Calculated properties

Q: What does BEEF-vdW give for a neutral interstitial O atom in NaN3 in R-3m (32-atom host supercell) (remark: doubtful)?
A: The calculated widest gap near the Fermi level is 1.485 eV.

Task: estimate the r²SCAN result for Hf6PtTe2 in P-62m.
Answer: volume 21.0 Å³/atom

Task: estimate the HISS result for ZrFeP in Pnma.
Answer: density of states within about 0.4 eV of the Fermi level 0.414 states/eV per atom

Q: What does HSE03 give for a (0001) surface slab of CoCu4 (~10 Å thick ({111} of the parent cubic lattice), outermost Cu replaced by Fe)?
A: The density of states within about 0.2 eV of the Fermi level is 0.413 states/eV per atom, the spin polarisation near the Fermi level is -42.48 % and the largest spin moment on one atom is 3.198 μB.

Q: What does GGA-PBEsol give for the TaMo2Si6(100) surface in C2/m (17.8-Å-thick slab)?
A: The density of states within about 0.2 eV of the Fermi level is 0.331 states/eV per atom.

Q: What does r2SCAN+rVV10 give for the Zr3Pd2In(110) surface in P4/mmm (8.9-Å-thick slab)?
A: The surface energy is 1.64 J/m2.

Q: What does HISS give for the Ba8Pt3Pd2(110) surface in C2/m (7.6-Å-thick slab) (remark: doubtful: it includes the strain energy of another functional's geometry)?
A: The surface energy is 0.41 J/m2.

Q: What does r²SCAN give for Ga incorporated on the B sublattice in YRh4B4 in P42/nmc (1/16 substitution)?
A: The density of states within about 0.4 eV of the Fermi level is 0.383 states/eV per atom.